* ordered In1.5Al0.5Se3 (No. 146), +0.75% biaxial strain in the (0001) plane: SevenNet-0 (machine-learned potential) wavenumber of the lowest-lying optical phonon at the Brillouin zone centre (negative if imaginary) 23.19 cm⁻¹
* molybdenum vanadium telluride MoVTe4 (No. 187), -4.5% uniaxial strain along [1-100], other dimensions held: B3LYP calculated E_gap 1.1 eV
* tin ruthenium phosphide Sn4RuP4 (No. 1): HSE06 average volume per atom 22 Å³/atom
* Ca-Pt-In compound Ca2PtIn (No. 123): HSE06 (remark: doubtful: it relaxed to a cell whose proportions differ from the given one's by over 8%; without LO-TO splitting) maximum zone-center phonon frequency (no LO-TO splitting) 210 cm⁻¹
* antiperovskite manganese copper nitride: r2SCAN+rVV10 (remark: not the ground state) E_form -0.4 eV/atom
* rubidium sodium gallium iodide Rb2NaGaI4 (No. 10): r²SCAN cell parameter a 8.510 angstrom, b-axis length 4.896 angstrom, lattice constant c 8.615 angstrom, volumetric mass density 3.776 g cm⁻³, mean nearest-neighbour (NN) spacing 3.406 angstrom, β angle of the conventional unit cell 109.1 °
* Sr-Ru-Pt compound Sr8RuPt3 (No. 221): MACE-MPA-0 (machine-learned potential) average volume per atom 34 Å³/atom
* Zr-Ag-Zn compound ZrAgZn4 (No. 216): MACE-MPA-0 (machine-learned potential) wavenumber of the lowest-lying optical phonon at the Brillouin zone centre (negative if imaginary) 49.32 cm⁻¹
* cobalt gallium germanide Co4Ga3Ge (No. 123): HSE06 net spin moment 0.4 μ_B/atom
* copper manganese zirconium sulfide Cu2MnZrS4 (No. 42): r²SCAN net spin moment 0.0 μ_B/atom
* zincblende boron nitride, +0.75% shear strain between [110] and [001]: LAK E_strained − E_unstrained 0.467 meV/atom, shear stress component 3.513 GPa
* CaPtPb2O6 (Cmmm): LAK (remark: doubtful: it includes the strain energy of another functional's geometry) E_form -1.6 eV/atom
* potassium gallium selenide KGaSe2 (No. 122): PBEsol static dielectric constant ε_0 11
* SrZnO2 (P3121): r²SCAN volumetric mass density 5.060 g cm⁻³, mean nearest-neighbour (NN) spacing 2.051 angstrom, cell parameter a 5.681 angstrom, lattice constant c 6.516 angstrom, mean interatomic distance between strontium and its 4 nearest neighbouring atoms 2.485 angstrom
* calcium palladium aluminum silicide CaPdAlSi2 (No. 119): LDA E_form -0.7 eV/atom
* francium silver gallium fluoride Fr2AgGaF6 (No. 225), +1.5% biaxial strain in the (111) plane: PET-MAD-S 1.6 (machine-learned potential) (remark: without LO-TO splitting) maximum zone-center phonon frequency (no LO-TO splitting) 463 cm⁻¹